At the DFT-r2SCAN level, NaSCN (sodium sulfocyanate) in Pnma, No. 62 shows a formation energy of -0.45 eV/atom. Measurements on it find a formation enthalpy of -171 kJ/mol.
According to r²SCAN+U, Sr5Np5O18 in P-1 has a formation energy of -3.37 eV/atom.
At the DFT-r2SCAN level, SrRu₂Ga₂C in P4/mmm, No. 123 shows a formation energy of -0.35 eV/atom.
According to r²SCAN+rVV10, K₂NaYCl₆ in P2₁/c, No. 14 has a formation energy of -2.48 eV/atom.
According to DFT-r2SCAN, VCuSi in Pnma has a formation energy of -0.32 eV/atom.
At the DFT-r2SCAN level, Mn3GeC in Pm-3m shows a formation energy of -0.10 eV/atom.
According to r²SCAN+U, Rb₂Nb₆VCl₁₈ in R-3, No. 148 has a formation energy of -1.67 eV/atom.
According to r²SCAN+rVV10, BiSb₂As in R3m, No. 160 has a formation energy of 0.05 eV/atom.
According to DFT-r2SCAN, Ti₆CoGe₂ in P-62m, No. 189 has a formation energy of -0.51 eV/atom.
At the DFT-r2SCAN level, V₂Ru₅SiB₂ in P4/mbm, No. 127 shows a formation energy of -0.54 eV/atom.
At the r²SCAN+rVV10 level, RbAgSe3 in C2/c shows a formation energy of -0.50 eV/atom.
According to DFT-r2SCAN, La₂RhCu₃As₄ in P-4m2, No. 115 has a formation energy of -0.79 eV/atom.